Computed values

tin on the indium site with added hydrogen near the interface of a-HfO2 on a-In3GaZn2O8 (depth in a-In3GaZn2O8 = 1.5 Å, relative to interface 1) was studied in r2SCAN (remark: one site in one model; not checked against measurements), where its binding energy (positive if bound) relative to interstitial H 6.3 Å into the amorphous In3GaZn2O8 (Fermi level at the VBM of amorphous In3GaZn2O8) equals 0.07 eV, its binding energy (positive if bound) relative to interstitial H 6.3 Å into the amorphous In3GaZn2O8 (Fermi level at mid-gap of amorphous In3GaZn2O8) equals 0.07 eV and its binding energy (positive if bound) relative to interstitial H 6.3 Å into the amorphous In3GaZn2O8 (Fermi level at the CBM of amorphous In3GaZn2O8) equals 0.07 eV.

Within PBEsol, polar orthorhombic (Pca21) Hf0.5Zr0.5O2 with Gd on 12.5% of the cation sites and Ta on 12.5% of the cation sites (stress-free, one quasi-random Hf12Zr12Gd4Ta4O64 cell, uniform polarization reversal through the tetragonal structure) (remark: the same calculation in r2SCAN+rVV10 missed its lab check; real films switch at far lower fields) is found to have an intrinsic coercive field from the path's steepest slope (forward) of 9.4 MV/cm and an intrinsic coercive field from the path's steepest slope (backward) of 10.6 MV/cm.

Within r2SCAN + Boltzmann transport, hcp Ru(0001) roughened by 0.5 monolayer of its own atoms on random lattice sites (sample-averaged (N = 2), 101 Å² surface area per cell) (remark: this method missed its lab check) is found to have a diffuseness 1 - p of electron scattering (share of drift momentum lost, 0 if specular) of 0.782 and an added resistivity times thickness per surface of a thick film of 5.60 μΩ cm nm.

diffusion of the Ni self-interstitial along the coincidence interface of NiAl(110) with bcc Ta(110) (matched at 2:3 surface cells, rotated by 0°, Ta strained by 0.1% and 0.1%) was studied in RPBE (remark: the same calculation in r2SCAN missed its lab check; an idealized interface), where its segregation energy from the same defect in bulk NiAl (negative if bound) equals -2.90 eV.

Within HSE06 on r2SCAN+rVV10 geometries, vacancy-compensated Zn-doped HfO2 (monoclinic, P21/c) with 9.38% Zn on cation sites and 4.69% vacancies on O sites (fully relaxed Hf29Zn3O61 supercell, one special quasi-random structure) (remark: not checked against measurements) is found to have a theoretical band gap (counting any defect levels) of 5.2 eV.

the gas-phase dissociation RhF3 → RhF2 + F was studied in r2SCAN-D4//ωB97X-D3(BJ) (remark: not checked against measurements), where its bond dissociation energy at 0 K equals 3.09 eV.

Within r2SCAN ΔSCF, Sb on Si's site in Si2N2O (space group Cmc21) (charge -1, atom: Sb with 1 O at 2.07 Å and 3 N at 2.07 to 2.17 Å, part of the defect) (remark: such values missed their lab check, which had only other elements) is found to have a core-level Sb 3d binding-energy shift (relative to Sb on Si's site at charge +1) of -3.60 eV, an initial-state part of the Sb 3d shift (relative to Sb on Si's site at charge +1) of -3.65 eV and a final-state (screening) part of the Sb 3d shift (relative to Sb on Si's site at charge +1) of 0.05 eV.

Within r2SCAN, N-doped amorphous In-Zn-O (one N_O, In:Zn = 5:1) (EF at CBM, vs. ½N2 and ½O2, original O-site coordination: 1 Zn (2.07 Å) + 3 In (2.16, 2.19, 2.33 Å)) (remark: a learned potential made the glass; not checked against measurements, and a related check on crystals missed; one site in one model; includes a lasting rearrangement of the glass) is found to have a formation energy (charge +1) of 4.78 eV.

the addition OsO4(g) + CH4(g) → OsO2(CH3O)(OH)(g) was studied in ωB97M-V//ωB97X-D3(BJ) (remark: not checked against measurements), where its activation enthalpy at 298 K (from separated reactants, singlet path) equals 178.5 kJ/mol.

the Al_Si substitutional defect at the (011) twin boundary in MnP-type NiSi (solute concentration at the boundary of 1 atom/0.66 nm²) was studied in r2SCAN (remark: not checked against measurements), where its Rice-Wang change in the work of separation per solute atom (negative if embrittling) (solute at its most stable site on either fracture surface) equals -0.01 eV, its change in the work of separation per area (solute at its most stable site on either fracture surface) equals 0.00 J/m² and its free-surface segregation energy from a substitutional site in bulk NiSi (negative if bound) (solute at its most stable site on either fracture surface) equals 0.05 eV.

Re substituting for Mo at the Σ9 (114)[1-10] symmetric tilt grain boundary in bcc Mo (one Re atom per 0.21 nm² of boundary, pulled along its normal at 0 K with the lateral lattice held, 36-site bicrystal 4.5 Å across at its narrowest with boundaries 14 Å apart) was studied in PBEsol (remark: not checked against measurements), where its change in the ideal tensile strength from the clean boundary's equals 12.9 %.

Within r2SCAN, a regular Al-O bond near the interface of Al2O3 on As-terminated In0.5Ga0.5As(001) (1.0 Å into the amorphous Al2O3 from interface 1, the upper As-terminated (001) face of In0.5Ga0.5As against Al2O3, total charge 0, reaction: Al-O + HF → Al-F + H-O) (remark: one path at one site in one model; the bonds that change differ from those named; not checked against measurements) is found to have an energy of the initial state relative to the neutral site alone and HF in the gas of -0.28 eV, an energy of the transition state relative to the neutral site alone and HF in the gas of 0.82 eV and an energy of the final state relative to the neutral site alone and HF in the gas of -0.01 eV.

surface-bound SiHN(CH3)2 on (210)-oriented TiSi (silicon termination, axial lengths b < c < a) was studied in optB88-vdW//rev-vdW-DF2 (remark: the same calculation in rev-vdW-DF2 missed its lab check), where its formation energy (against CH4(g), NH3(g), SiH4(g) and H2(g)) equals 0.32 eV.

Within r2SCAN+rVV10, the reaction HF(g) → F(surface) + 1/2 H2(g) on initially bare GaN(10-10), after adsorbing 2.0 F per nm² (0.99 nm² cell) (remark: not checked against measurements) is found to have a mean reaction energy (from zero up to this coverage) of -0.27 eV.

The ligand transfer F* + TiCl4 → Cl* + TiFCl3, which hands Cl to a top Hf atom (originally bonded to 5 F and 1 O) on amorphous HfO2 with 6.7×10¹⁴ F atoms/cm² (cell area 1.19 nm²) was studied in transition-state theory on rev-vdW-DF2//r2SCAN+rVV10 (remark: r2SCAN+rVV10 missed its lab check on barriers; a higher saddle may lie on the way; a lower path may exist; a more strongly bound state lies off this path; much of the barrier may be the way back from a partly reacted state; one patch of a glass that a learned potential made; the barrier may be largely the molecule's release from another site; the products lie above the transition state; the surface is metastable, as it has a lower form; this method's largest rise lies between other states), where its log10 of the rate constant of crossing the barrier in s⁻¹ (from the adsorbed state, 150 °C) equals 5.2, its log10 of the rate constant of crossing the barrier in s⁻¹ (from the adsorbed state, 250 °C) equals 6.8 and its log10 of the rate constant of crossing the barrier in s⁻¹ (from the adsorbed state, 350 °C) equals 7.9.

Within ωB97M-V/SMD//B3LYP-D4, the aqueous cleavage of the Ge-H bond of GeH(GeH3)2-H (a cluster model of germanium) by F⁻ with NH4⁺ (3 further explicit waters, etchant at 1 mol/L, its parts already together, direct path with no adduct) (remark: this method missed its lab check; ωB97M-V's barriers for Ge and SiGe are far above those from measured etch rates) is found to have a gas-phase electronic part of the Gibbs energy barrier at 25 °C of 118.8 kJ/mol, a continuum solvation part of the Gibbs energy barrier at 25 °C of -6.3 kJ/mol, a zero-point part of the Gibbs energy barrier at 25 °C of -11.5 kJ/mol, a thermal enthalpy part of the Gibbs energy barrier at 25 °C of 4.4 kJ/mol and an entropic (-TΔS) part of the Gibbs energy barrier at 25 °C of 43.7 kJ/mol.